* gaseous Hdmpd, 10 Pa in 100 Pa of N2, Hdmpd: 2,4-dimethyl-1,3-pentadiene, dmpd: 2,4-dimethylpentadienyl: unimolecular rate theory on PBE0-D3(BJ) (remark: the same calculation in ωB97M-V missed its lab check on main-group rates; faster routes may be missing) log10 of an upper bound on the summed rates of all one-step unimolecular decomposition channels in s⁻¹ at 100 °C -29.4, log10 of an upper bound on the summed rates of all one-step unimolecular decomposition channels in s⁻¹ at 200 °C -19.1, log10 of an upper bound on the summed rates of all one-step unimolecular decomposition channels in s⁻¹ at 300 °C -12.4, log10 of an upper bound on the summed rates of all one-step unimolecular decomposition channels in s⁻¹ at 400 °C -7.6, temperature at which the upper bound on the total single-step unimolecular decomposition rate constant reaches 0.01 s⁻¹ 575 °C
* gaseous BCl3, 10 Pa in 100 Pa of N2: unimolecular rate theory on CCSD(T)//PBE0-D3(BJ) (remark: the same calculation in ωB97M-V missed its lab check on main-group rates) log10 of an upper bound on the summed rates of all one-step unimolecular decomposition channels in s⁻¹ at 100 °C -54.1, log10 of an upper bound on the summed rates of all one-step unimolecular decomposition channels in s⁻¹ at 200 °C -40.0, log10 of an upper bound on the summed rates of all one-step unimolecular decomposition channels in s⁻¹ at 300 °C -30.8, log10 of an upper bound on the summed rates of all one-step unimolecular decomposition channels in s⁻¹ at 400 °C -24.4
* gaseous CF4, 10 Pa in N2 carrier gas at 100 Pa: unimolecular rate theory on r2SCAN-D4//PBE0-D3(BJ) (remark: the same calculation in ωB97M-V missed its lab check on main-group rates) log10 of an upper bound on the summed rates of all one-step unimolecular decomposition channels in s⁻¹ at 100 °C -56.9, log10 of an upper bound on the summed rates of all one-step unimolecular decomposition channels in s⁻¹ at 200 °C -41.7, log10 of an upper bound on the summed rates of all one-step unimolecular decomposition channels in s⁻¹ at 300 °C -31.8, log10 of an upper bound on the summed rates of all one-step unimolecular decomposition channels in s⁻¹ at 400 °C -25.0
* gaseous SiH3OC(CF3)(CHC(CF3)(O)), 10 Pa in N2 carrier gas at 100 Pa: unimolecular rate theory on r2SCAN-D4//PBE0-D3(BJ) (remark: the same calculation in ωB97M-V missed its lab check on main-group rates; faster routes may be missing) log10 of an upper bound on the summed rates of all one-step unimolecular decomposition channels in s⁻¹ at 100 °C -5.8, log10 of an upper bound on the summed rates of all one-step unimolecular decomposition channels in s⁻¹ at 200 °C -1.2, log10 of an upper bound on the summed rates of all one-step unimolecular decomposition channels in s⁻¹ at 300 °C 1.7, log10 of an upper bound on the summed rates of all one-step unimolecular decomposition channels in s⁻¹ at 400 °C 3.8, temperature at which the upper bound on the total single-step unimolecular decomposition rate constant reaches 0.01 s⁻¹ 180 °C
* gaseous Ru(Me-amd)2(CO)2, 10 Pa in 100 Pa of N2, Me-amd: N,N'-dimethylacetamidinate: unimolecular rate theory on r2SCAN-D4//PBE0-D3(BJ) (remark: the same calculation in ωB97M-V missed its lab check on main-group rates) log10 of an upper bound on the summed rates of all one-step unimolecular decomposition channels in s⁻¹ at 100 °C -7.4, log10 of an upper bound on the summed rates of all one-step unimolecular decomposition channels in s⁻¹ at 200 °C -1.4, log10 of an upper bound on the summed rates of all one-step unimolecular decomposition channels in s⁻¹ at 300 °C 2.1, log10 of an upper bound on the summed rates of all one-step unimolecular decomposition channels in s⁻¹ at 400 °C 3.9, temperature at which the upper bound on the total single-step unimolecular decomposition rate constant reaches 0.01 s⁻¹ 190 °C
* gaseous AlH2(iPr-amd), 10 Pa in 100 Pa of N2, iPr-amd: N,N'-diisopropylacetamidinate: unimolecular rate theory on CCSD(T)//PBE0-D3(BJ) (remark: the same calculation in ωB97M-V missed its lab check on main-group rates) log10 of an upper bound on the summed rates of all one-step unimolecular decomposition channels in s⁻¹ at 100 °C -18.9, log10 of an upper bound on the summed rates of all one-step unimolecular decomposition channels in s⁻¹ at 200 °C -12.4, log10 of an upper bound on the summed rates of all one-step unimolecular decomposition channels in s⁻¹ at 300 °C -8.0, log10 of an upper bound on the summed rates of all one-step unimolecular decomposition channels in s⁻¹ at 400 °C -4.8, temperature at which the upper bound on the total single-step unimolecular decomposition rate constant reaches 0.01 s⁻¹ 505 °C
* gaseous CO, 10 Pa in N2 carrier gas at 100 Pa: unimolecular rate theory on r2SCAN-D4//PBE0-D3(BJ) (remark: the same calculation in ωB97M-V missed its lab check on main-group rates) log10 of an upper bound on the summed rates of all one-step unimolecular decomposition channels in s⁻¹ at 100 °C -140.4, log10 of an upper bound on the summed rates of all one-step unimolecular decomposition channels in s⁻¹ at 200 °C -109.3, log10 of an upper bound on the summed rates of all one-step unimolecular decomposition channels in s⁻¹ at 300 °C -89.1, log10 of an upper bound on the summed rates of all one-step unimolecular decomposition channels in s⁻¹ at 400 °C -74.8
* gaseous H2, 10 Pa in 100 Pa of N2: unimolecular rate theory on r2SCAN-D4//PBE0-D3(BJ) (remark: the same calculation in ωB97M-V missed its lab check on main-group rates) log10 of an upper bound on the summed rates of all one-step unimolecular decomposition channels in s⁻¹ at 100 °C -51.9, log10 of an upper bound on the summed rates of all one-step unimolecular decomposition channels in s⁻¹ at 200 °C -39.4, log10 of an upper bound on the summed rates of all one-step unimolecular decomposition channels in s⁻¹ at 300 °C -31.3, log10 of an upper bound on the summed rates of all one-step unimolecular decomposition channels in s⁻¹ at 400 °C -25.6
* gaseous SiI3OC(CH3)(CHC(CH3)(O)), 10 Pa in N2 carrier gas at 100 Pa: unimolecular rate theory on r2SCAN-D4//PBE0-D3(BJ) (remark: the same calculation in ωB97M-V missed its lab check on main-group rates; faster routes may be missing) log10 of an upper bound on the summed rates of all one-step unimolecular decomposition channels in s⁻¹ at 100 °C -1.4, log10 of an upper bound on the summed rates of all one-step unimolecular decomposition channels in s⁻¹ at 200 °C 2.4, log10 of an upper bound on the summed rates of all one-step unimolecular decomposition channels in s⁻¹ at 300 °C 4.8, log10 of an upper bound on the summed rates of all one-step unimolecular decomposition channels in s⁻¹ at 400 °C 6.2, temperature at which the upper bound on the total single-step unimolecular decomposition rate constant reaches 0.01 s⁻¹ 90 °C
* gaseous Cl2, 10 Pa in 100 Pa of N2: unimolecular rate theory on ωB97M(2)//PBE0-D3(BJ) (remark: the same calculation in ωB97M-V missed its lab check on main-group rates) log10 of an upper bound on the summed rates of all one-step unimolecular decomposition channels in s⁻¹ at 100 °C -25.3, log10 of an upper bound on the summed rates of all one-step unimolecular decomposition channels in s⁻¹ at 200 °C -18.5, log10 of an upper bound on the summed rates of all one-step unimolecular decomposition channels in s⁻¹ at 300 °C -14.1, log10 of an upper bound on the summed rates of all one-step unimolecular decomposition channels in s⁻¹ at 400 °C -11.0
* gaseous Ru(CH2CHCHCH2)(CO)3, 10 Pa in 100 Pa of N2: unimolecular rate theory on CCSD(T)//PBE0-D3(BJ) (remark: the same calculation in ωB97M-V missed its lab check on main-group rates) log10 of an upper bound on the summed rates of all one-step unimolecular decomposition channels in s⁻¹ at 100 °C -4.4, log10 of an upper bound on the summed rates of all one-step unimolecular decomposition channels in s⁻¹ at 200 °C 0.4, log10 of an upper bound on the summed rates of all one-step unimolecular decomposition channels in s⁻¹ at 300 °C 3.5, log10 of an upper bound on the summed rates of all one-step unimolecular decomposition channels in s⁻¹ at 400 °C 5.2, temperature at which the upper bound on the total single-step unimolecular decomposition rate constant reaches 0.01 s⁻¹ 145 °C
* gaseous Al(N(CH3)2)2(MeCp), 10 Pa in 100 Pa of N2: unimolecular rate theory on r2SCAN-D4//PBE0-D3(BJ) (remark: the same calculation in ωB97M-V missed its lab check on main-group rates) log10 of an upper bound on the summed rates of all one-step unimolecular decomposition channels in s⁻¹ at 100 °C -9.8, log10 of an upper bound on the summed rates of all one-step unimolecular decomposition channels in s⁻¹ at 200 °C -4.9, log10 of an upper bound on the summed rates of all one-step unimolecular decomposition channels in s⁻¹ at 300 °C -1.4, log10 of an upper bound on the summed rates of all one-step unimolecular decomposition channels in s⁻¹ at 400 °C 1.4, temperature at which the upper bound on the total single-step unimolecular decomposition rate constant reaches 0.01 s⁻¹ 280 °C
* gaseous TiF4, 10 Pa in N2 carrier gas at 100 Pa: unimolecular rate theory on PBE0-D3(BJ) (remark: the same calculation in ωB97M-V missed its lab check on main-group rates) log10 of an upper bound on the summed rates of all one-step unimolecular decomposition channels in s⁻¹ at 100 °C -58.2, log10 of an upper bound on the summed rates of all one-step unimolecular decomposition channels in s⁻¹ at 200 °C -42.4, log10 of an upper bound on the summed rates of all one-step unimolecular decomposition channels in s⁻¹ at 300 °C -32.3, log10 of an upper bound on the summed rates of all one-step unimolecular decomposition channels in s⁻¹ at 400 °C -25.3
* gaseous Al(CH3CH(CH2)CH3)2(hfac), 10 Pa in 100 Pa of N2, hfac: hexafluoroacetylacetonate: unimolecular rate theory on ωB97M-V//PBE0-D3(BJ) (remark: this method missed its lab check on main-group rates; faster routes may be missing) log10 of an upper bound on the summed rates of all one-step unimolecular decomposition channels in s⁻¹ at 100 °C -12.5, log10 of an upper bound on the summed rates of all one-step unimolecular decomposition channels in s⁻¹ at 200 °C -5.4, log10 of an upper bound on the summed rates of all one-step unimolecular decomposition channels in s⁻¹ at 300 °C -0.8, log10 of an upper bound on the summed rates of all one-step unimolecular decomposition channels in s⁻¹ at 400 °C 2.4, temperature at which the upper bound on the total single-step unimolecular decomposition rate constant reaches 0.01 s⁻¹ 270 °C
* gaseous WO2I2, 10 Pa in 100 Pa of N2: unimolecular rate theory on PBE0-D3(BJ) (remark: the same calculation in ωB97M-V missed its lab check on main-group rates) log10 of an upper bound on the summed rates of all one-step unimolecular decomposition channels in s⁻¹ at 100 °C -27.1, log10 of an upper bound on the summed rates of all one-step unimolecular decomposition channels in s⁻¹ at 200 °C -18.3, log10 of an upper bound on the summed rates of all one-step unimolecular decomposition channels in s⁻¹ at 300 °C -12.8, log10 of an upper bound on the summed rates of all one-step unimolecular decomposition channels in s⁻¹ at 400 °C -9.0, temperature at which the upper bound on the total single-step unimolecular decomposition rate constant reaches 0.01 s⁻¹ 740 °C
* gaseous Si3H8, 10 Pa in N2 carrier gas at 100 Pa: unimolecular rate theory on ωB97M-V//PBE0-D3(BJ) (remark: this method missed its lab check on main-group rates) log10 of an upper bound on the summed rates of all one-step unimolecular decomposition channels in s⁻¹ at 100 °C -12.9, log10 of an upper bound on the summed rates of all one-step unimolecular decomposition channels in s⁻¹ at 200 °C -6.4, log10 of an upper bound on the summed rates of all one-step unimolecular decomposition channels in s⁻¹ at 300 °C -2.3, log10 of an upper bound on the summed rates of all one-step unimolecular decomposition channels in s⁻¹ at 400 °C 0.6, temperature at which the upper bound on the total single-step unimolecular decomposition rate constant reaches 0.01 s⁻¹ 310 °C
* gaseous SiH3CH2CHCH2, 10 Pa in N2 carrier gas at 100 Pa: unimolecular rate theory on PBE0-D3(BJ) (remark: the same calculation in ωB97M-V missed its lab check on main-group rates; faster routes may be missing) log10 of an upper bound on the summed rates of all one-step unimolecular decomposition channels in s⁻¹ at 100 °C -21.8, log10 of an upper bound on the summed rates of all one-step unimolecular decomposition channels in s⁻¹ at 200 °C -13.4, log10 of an upper bound on the summed rates of all one-step unimolecular decomposition channels in s⁻¹ at 300 °C -7.9, log10 of an upper bound on the summed rates of all one-step unimolecular decomposition channels in s⁻¹ at 400 °C -4.1, temperature at which the upper bound on the total single-step unimolecular decomposition rate constant reaches 0.01 s⁻¹ 470 °C
* gaseous ZrI4, 10 Pa in N2 carrier gas at 100 Pa: unimolecular rate theory on ωB97M(2)//PBE0-D3(BJ) (remark: the same calculation in ωB97M-V missed its lab check on main-group rates) log10 of an upper bound on the summed rates of all one-step unimolecular decomposition channels in s⁻¹ at 100 °C -29.0, log10 of an upper bound on the summed rates of all one-step unimolecular decomposition channels in s⁻¹ at 200 °C -19.6, log10 of an upper bound on the summed rates of all one-step unimolecular decomposition channels in s⁻¹ at 300 °C -13.7, log10 of an upper bound on the summed rates of all one-step unimolecular decomposition channels in s⁻¹ at 400 °C -9.7, temperature at which the upper bound on the total single-step unimolecular decomposition rate constant reaches 0.01 s⁻¹ 770 °C
* gaseous WOF, 10 Pa in N2 carrier gas at 100 Pa: unimolecular rate theory on CCSD(T)//PBE0-D3(BJ) (remark: the same calculation in ωB97M-V missed its lab check on main-group rates; spin-orbit coupling is treated only roughly; a ground state's spin is unsure) log10 of an upper bound on the summed rates of all one-step unimolecular decomposition channels in s⁻¹ at 100 °C -67.5, log10 of an upper bound on the summed rates of all one-step unimolecular decomposition channels in s⁻¹ at 200 °C -51.2, log10 of an upper bound on the summed rates of all one-step unimolecular decomposition channels in s⁻¹ at 300 °C -40.6, log10 of an upper bound on the summed rates of all one-step unimolecular decomposition channels in s⁻¹ at 400 °C -33.2
* gaseous AlH2(CH3CH(CH3)O), 10 Pa in N2 carrier gas at 100 Pa: unimolecular rate theory on ωB97M(2)//PBE0-D3(BJ) (remark: the same calculation in ωB97M-V missed its lab check on main-group rates) log10 of an upper bound on the summed rates of all one-step unimolecular decomposition channels in s⁻¹ at 100 °C -8.1, log10 of an upper bound on the summed rates of all one-step unimolecular decomposition channels in s⁻¹ at 200 °C -2.6, log10 of an upper bound on the summed rates of all one-step unimolecular decomposition channels in s⁻¹ at 300 °C 0.7, log10 of an upper bound on the summed rates of all one-step unimolecular decomposition channels in s⁻¹ at 400 °C 2.6, temperature at which the upper bound on the total single-step unimolecular decomposition rate constant reaches 0.01 s⁻¹ 215 °C
* gaseous CH3CCH, 10 Pa in N2 carrier gas at 100 Pa: unimolecular rate theory on CCSD(T)//PBE0-D3(BJ) (remark: the same calculation in ωB97M-V missed its lab check on main-group rates; faster routes may be missing) log10 of an upper bound on the summed rates of all one-step unimolecular decomposition channels in s⁻¹ at 100 °C -36.7, log10 of an upper bound on the summed rates of all one-step unimolecular decomposition channels in s⁻¹ at 200 °C -25.5, log10 of an upper bound on the summed rates of all one-step unimolecular decomposition channels in s⁻¹ at 300 °C -18.3, log10 of an upper bound on the summed rates of all one-step unimolecular decomposition channels in s⁻¹ at 400 °C -13.3
* gaseous Rh(EtCp)(CO)2, 10 Pa in N2 carrier gas at 100 Pa: unimolecular rate theory on r2SCAN-D4//PBE0-D3(BJ) (remark: the same calculation in ωB97M-V missed its lab check on main-group rates; the program warned about an electronic state; a ground state's spin is unsure) log10 of an upper bound on the summed rates of all one-step unimolecular decomposition channels in s⁻¹ at 100 °C -16.6, log10 of an upper bound on the summed rates of all one-step unimolecular decomposition channels in s⁻¹ at 200 °C -9.3, log10 of an upper bound on the summed rates of all one-step unimolecular decomposition channels in s⁻¹ at 300 °C -4.5, log10 of an upper bound on the summed rates of all one-step unimolecular decomposition channels in s⁻¹ at 400 °C -1.1, temperature at which the upper bound on the total single-step unimolecular decomposition rate constant reaches 0.01 s⁻¹ 370 °C
* gaseous CH3C(CH2)NC(CH3)NC(CH3)CH3, 10 Pa in N2 carrier gas at 100 Pa: unimolecular rate theory on PBE0-D3(BJ) (remark: the same calculation in ωB97M-V missed its lab check on main-group rates; faster routes may be missing) log10 of an upper bound on the summed rates of all one-step unimolecular decomposition channels in s⁻¹ at 100 °C -25.2, log10 of an upper bound on the summed rates of all one-step unimolecular decomposition channels in s⁻¹ at 200 °C -15.6, log10 of an upper bound on the summed rates of all one-step unimolecular decomposition channels in s⁻¹ at 300 °C -9.3, log10 of an upper bound on the summed rates of all one-step unimolecular decomposition channels in s⁻¹ at 400 °C -4.9, temperature at which the upper bound on the total single-step unimolecular decomposition rate constant reaches 0.01 s⁻¹ 490 °C
* gaseous cyclo[C(CHCH2)CHCHCHCHCH], 10 Pa in 100 Pa of N2: unimolecular rate theory on ωB97M-V//PBE0-D3(BJ) (remark: this method missed its lab check on main-group rates; faster routes may be missing) log10 of an upper bound on the summed rates of all one-step unimolecular decomposition channels in s⁻¹ at 100 °C -42.8, log10 of an upper bound on the summed rates of all one-step unimolecular decomposition channels in s⁻¹ at 200 °C -30.2, log10 of an upper bound on the summed rates of all one-step unimolecular decomposition channels in s⁻¹ at 300 °C -21.9, log10 of an upper bound on the summed rates of all one-step unimolecular decomposition channels in s⁻¹ at 400 °C -16.1
* gaseous CHCCHCCHCHO, 10 Pa in N2 carrier gas at 100 Pa: unimolecular rate theory on PBE0-D3(BJ) (remark: the same calculation in ωB97M-V missed its lab check on main-group rates; faster routes may be missing) log10 of an upper bound on the summed rates of all one-step unimolecular decomposition channels in s⁻¹ at 100 °C -22.5, log10 of an upper bound on the summed rates of all one-step unimolecular decomposition channels in s⁻¹ at 200 °C -13.7, log10 of an upper bound on the summed rates of all one-step unimolecular decomposition channels in s⁻¹ at 300 °C -8.0, log10 of an upper bound on the summed rates of all one-step unimolecular decomposition channels in s⁻¹ at 400 °C -4.0, temperature at which the upper bound on the total single-step unimolecular decomposition rate constant reaches 0.01 s⁻¹ 465 °C
* gaseous CH3CH2C(O)CHCHCCH, 10 Pa in N2 carrier gas at 100 Pa: unimolecular rate theory on ωB97M(2)//PBE0-D3(BJ) (remark: the same calculation in ωB97M-V missed its lab check on main-group rates; faster routes may be missing) log10 of an upper bound on the summed rates of all one-step unimolecular decomposition channels in s⁻¹ at 100 °C -24.9, log10 of an upper bound on the summed rates of all one-step unimolecular decomposition channels in s⁻¹ at 200 °C -15.3, log10 of an upper bound on the summed rates of all one-step unimolecular decomposition channels in s⁻¹ at 300 °C -9.0, log10 of an upper bound on the summed rates of all one-step unimolecular decomposition channels in s⁻¹ at 400 °C -4.5, temperature at which the upper bound on the total single-step unimolecular decomposition rate constant reaches 0.01 s⁻¹ 475 °C
* gaseous RuOF, 10 Pa in 100 Pa of N2: unimolecular rate theory on ωB97M-V//PBE0-D3(BJ) (remark: this method missed its lab check on main-group rates; the fastest channel needs a change of spin, so may be far slower; a ground state's spin is unsure; spin-orbit coupling is treated only roughly) log10 of an upper bound on the summed rates of all one-step unimolecular decomposition channels in s⁻¹ at 100 °C -55.2, log10 of an upper bound on the summed rates of all one-step unimolecular decomposition channels in s⁻¹ at 200 °C -41.5, log10 of an upper bound on the summed rates of all one-step unimolecular decomposition channels in s⁻¹ at 300 °C -32.6, log10 of an upper bound on the summed rates of all one-step unimolecular decomposition channels in s⁻¹ at 400 °C -26.4
* gaseous cyclo[C(CH(CH3)2)CH2CH2CH(CH3)CH2CH], 10 Pa in N2 carrier gas at 100 Pa: unimolecular rate theory on CCSD(T)//PBE0-D3(BJ) (remark: the same calculation in ωB97M-V missed its lab check on main-group rates; faster routes may be missing) log10 of an upper bound on the summed rates of all one-step unimolecular decomposition channels in s⁻¹ at 100 °C -23.8, log10 of an upper bound on the summed rates of all one-step unimolecular decomposition channels in s⁻¹ at 200 °C -15.0, log10 of an upper bound on the summed rates of all one-step unimolecular decomposition channels in s⁻¹ at 300 °C -9.0, log10 of an upper bound on the summed rates of all one-step unimolecular decomposition channels in s⁻¹ at 400 °C -4.8, temperature at which the upper bound on the total single-step unimolecular decomposition rate constant reaches 0.01 s⁻¹ 485 °C
* gaseous MoO2Cl2, 10 Pa in N2 carrier gas at 100 Pa: unimolecular rate theory on ωB97M(2)//PBE0-D3(BJ) (remark: the same calculation in ωB97M-V missed its lab check on main-group rates) log10 of an upper bound on the summed rates of all one-step unimolecular decomposition channels in s⁻¹ at 100 °C -40.8, log10 of an upper bound on the summed rates of all one-step unimolecular decomposition channels in s⁻¹ at 200 °C -29.0, log10 of an upper bound on the summed rates of all one-step unimolecular decomposition channels in s⁻¹ at 300 °C -21.4, log10 of an upper bound on the summed rates of all one-step unimolecular decomposition channels in s⁻¹ at 400 °C -16.2
* gaseous CH3CH(CH3)NCHCHO, 10 Pa in N2 carrier gas at 100 Pa: unimolecular rate theory on ωB97M(2)//PBE0-D3(BJ) (remark: the same calculation in ωB97M-V missed its lab check on main-group rates; faster routes may be missing) log10 of an upper bound on the summed rates of all one-step unimolecular decomposition channels in s⁻¹ at 100 °C -23.3, log10 of an upper bound on the summed rates of all one-step unimolecular decomposition channels in s⁻¹ at 200 °C -14.3, log10 of an upper bound on the summed rates of all one-step unimolecular decomposition channels in s⁻¹ at 300 °C -8.4, log10 of an upper bound on the summed rates of all one-step unimolecular decomposition channels in s⁻¹ at 400 °C -4.3, temperature at which the upper bound on the total single-step unimolecular decomposition rate constant reaches 0.01 s⁻¹ 475 °C
* gaseous CH2NCCH, 10 Pa in N2 carrier gas at 100 Pa: unimolecular rate theory on ωB97M(2)//PBE0-D3(BJ) (remark: the same calculation in ωB97M-V missed its lab check on main-group rates; faster routes may be missing) log10 of an upper bound on the summed rates of all one-step unimolecular decomposition channels in s⁻¹ at 100 °C -41.6, log10 of an upper bound on the summed rates of all one-step unimolecular decomposition channels in s⁻¹ at 200 °C -29.3, log10 of an upper bound on the summed rates of all one-step unimolecular decomposition channels in s⁻¹ at 300 °C -21.2, log10 of an upper bound on the summed rates of all one-step unimolecular decomposition channels in s⁻¹ at 400 °C -15.6
* gaseous SiF3I, 10 Pa in N2 carrier gas at 100 Pa: unimolecular rate theory on CCSD(T)//PBE0-D3(BJ) (remark: the same calculation in ωB97M-V missed its lab check on main-group rates) log10 of an upper bound on the summed rates of all one-step unimolecular decomposition channels in s⁻¹ at 100 °C -29.9, log10 of an upper bound on the summed rates of all one-step unimolecular decomposition channels in s⁻¹ at 200 °C -20.6, log10 of an upper bound on the summed rates of all one-step unimolecular decomposition channels in s⁻¹ at 300 °C -14.6, log10 of an upper bound on the summed rates of all one-step unimolecular decomposition channels in s⁻¹ at 400 °C -10.5